Task: estimate the r2SCAN meta-GGA result for an O atom (bonded to 1 Ga and 2 Zn; 3.75 Å from the defect) at an O vacancy (charge +2; the missing O was bonded to 1 In, 1 Ga and 1 Zn; nearest metals In at 2.3 Å, Zn at 2.4 Å, Ga at 2.7 Å, Zn at 2.9 Å and Zn at 3.5 Å) in low-density amorphous InGaZnO$_{4}$ (4.75 g/cm³) (remark: not checked against measurements; a learned potential made the glass; includes a lasting rearrangement of the glass; without the cell's charged background, about 0.2 eV higher per unit of positive charge; with the core hole its sign may differ).
Answer: initial-state O 1s binding-energy shift (relative to its element's mean in the defect-free film) 0.10 eV and initial-state O 1s binding-energy shift (relative to the same atom without the defect) -0.03 eV